Computed values

Ti on Si's site with added H near the interface of nitrided SiO2 on the polar faces of 4H-SiC (3.1 Å deep on the 4H-SiC side of interface 1, nitrided SiO2/Si-face 4H-SiC(0001)) was studied in HSE06 (remark: one site in one model; shallow levels aren't counted; its depth differs with its charge), where its stable charge state in the p-type limit (EF at the top of the 4H-SiC valence band) equals 1 e and its equilibrium charge state at EF = EC in 4H-SiC equals -2 e.